DFT results

DFT (PBEsol) run on FeCr2Se4(110) slab in C2/m, No. 12, 13.6 Å slab finished: mean distance to the closest neighbouring atom = 2.389 Å, slab thickness d between the centres of the outermost atoms = 12.61 Å, shortest interatomic distance = 2.336 Å
r2SCAN meta-GGA run on Ta4WTiC6 in P3m1, Zr substituting for Ta (site 2 of 4), 1 in 16 finished: substitution energy = -0.5 eV
LDA (VWN) run on orthorhombic platinum silicide finished: DOS within ~0.4 eV of EF = 0.244 states/eV per atom
DFT-LDA run on stannite CuZn2InS4 in I-42m, Hg substituting for Zn, 1 in 8 (remark: doubtful: it includes the strain energy of another functional's geometry) finished: substitution energy = 1.4 eV
DFT-LDA run on Hf3Co2Zn3 in P31m, No. 157, nickel atom occupying a cobalt lattice site (Ni_Co), 1 in every 6 substituted (remark: doubtful: it includes the strain energy of another functional's geometry) finished: substitution energy = 0.0 eV
r²SCAN+rVV10 run on Ca4PdAg in P4/mcc, No. 124, platinum atom occupying a palladium lattice site (Pt_Pd), 1 in every 4 substituted finished: substitution energy = -0.8 eV
AM05 run on Ag5Cu2 in R-3m, No. 166 (remark: doubtful: it includes the strain energy of another functional's geometry) finished: formation energy from the elements = 0.1 eV atom⁻¹
PET-MAD-S 1.6 (machine-learned potential) run on BeCN2 in I-4m2, No. 119 finished: cell volume per atom = 9 A^3/atom